Calculations on Zn on Al's site next to a vacancy of O in alpha-Al2O3 (space group R-3c) (charge 0, spin 1/2, about C1 symmetry, nucleus: Al with 5 O at 1.79 to 1.98 Å, 2.79 Å from the atom with the most spin) with PBEsol on HSE06 geometries yield a quadrupole coupling constant C_Q(²⁷Al) of 5.74 MHz and a ∫(ρ↑ − ρ↓) dV over the atom's Voronoi cell of 0.079 electrons. With r2SCAN on HSE06 geometries, we obtain for titanium replacing aluminum complexed with oxygen replacing nitrogen in w-AlN (charge 0, spin 1, about Cs symmetry, nucleus: Al with 4 N at 1.85 to 1.92 Å, 2.98 Å from the atom with the most spin, mean of 2 alike) a quadrupole coupling constant C_Q(²⁷Al) of 1.76 MHz and a ∫(ρ↑ − ρ↓) dV over the atom's Voronoi cell of 0.014 electrons.